First-principles data

Formula; Space group; System; Functional; Remark; Photon energy at α = 1 × 10⁴ cm⁻¹ [eV]
tetragonal calcium tin telluride Ca2Sn3Te5; I4/mmm; gap: own, wavelength: 589, thickness: 500; r2SCAN+rVV10 with independent particles and r2SCAN+rVV10's gap, where absorption reaches 1 per μm; -; 0.59
monoclinic ScOF; P2_1/c; gap: HSE06, wavelength: 589, thickness: 500; r2SCAN with independent particles and HSE06's gap, where absorption reaches 1 per μm; by direct transitions alone, 0.14 eV above the indirect gap; 6.54